When an unsupported (0001) nanosheet of 6 cation layers taken from the wurtzite polymorph of GaN (P6_3mc) (2×2 surface unit cell (35 Å²) with 4 each of NH₂⁻ and H⁺ adsorbed on the positive and negative sides, respectively) is calculated with LDA on r2SCAN+rVV10 geometries (remark: not checked against measurements; unsure, as the film's gap is nearly or fully closed in r2SCAN+rVV10; sensitive to the arrangement of H), the ΔE_vac (P+ surface minus P− surface) is 3.46 eV.

When an unsupported (0001) nanosheet of 6 cation layers taken from the wurtzite polymorph of AlN (P6_3mc) (2×2 surface unit cell (33 Å²) with 1 each of NH₂⁻ and H⁺ adsorbed on the positive and negative sides, respectively) is calculated with LDA on r2SCAN+rVV10 geometries (remark: not checked against measurements; unsure, as the film's gap is nearly or fully closed in r2SCAN+rVV10; without spin, though a triplet is lower in r2SCAN+rVV10; it may have no barrier to the lower form; sensitive to the arrangement of H; only metastable), the ΔE_vac (P+ surface minus P− surface) is -2.88 eV.

When a vacuum-separated Hf₀.₅Zr₀.₅O₂ (101) slab containing 8 cation planes and constructed from the non-centrosymmetric orthorhombic structure (space group Pca2_1) (P along c, Hf and Zr ordered on alternate planes, F substituted for 2 O per 37 Å² on each face, 2 F per O removed) is calculated with LDA on r2SCAN+rVV10 geometries (remark: not checked against measurements; it may have no barrier to the lower form; only metastable), the ΔE_vac (P+ surface minus P− surface) is -0.94 eV.

When a vacuum-separated ZrO₂ (011) slab containing 8 cation planes and constructed from the non-centrosymmetric orthorhombic structure (space group Pca2_1) (polarization along c, HCl adsorbed on both sides, 3 per side per 38 Å² surface cell) is calculated with LDA on r2SCAN+rVV10 geometries (remark: not checked against measurements; it may have no barrier to the lower form; sensitive to the arrangement of H; only metastable), the ΔE_vac (P+ surface minus P− surface) is -0.30 eV.

When an unsupported (0001) nanosheet of 6 cation layers taken from the wurtzite polymorph of ZnO (P6_3mc) (2×2 surface unit cell (36 Å²) with 1 each of OH⁻ and H⁺ adsorbed on the positive and negative sides, respectively) is calculated with PBEsol on r2SCAN+rVV10 geometries (remark: not checked against measurements; unsure, as the film's gap is nearly or fully closed in r2SCAN+rVV10; sensitive to the arrangement of H), the ΔE_vac (P+ surface minus P− surface) is -3.48 eV.

When a vacuum-separated HfO₂ (101) slab containing 8 cation planes and constructed from the non-centrosymmetric orthorhombic structure (space group Pca2_1) (polarization along c, HF adsorbed on both sides, 1 per side per 36 Å² surface cell) is calculated with r2SCAN+rVV10 (remark: not checked against measurements; it may have no barrier to the lower form; sensitive to the arrangement of H; only metastable), the ΔE_vac (P+ surface minus P− surface) is -2.61 eV.